DFT results

r2SCAN meta-GGA gives diffusion of the interstitial H along the Σ3 (111)[1-10] symmetric tilt grain boundary in CsCl-type IrAl (remark: not checked against measurements) a segregation energy of the defect from the IrAl lattice interior (negative = trapped at the boundary) of -1.62 eV.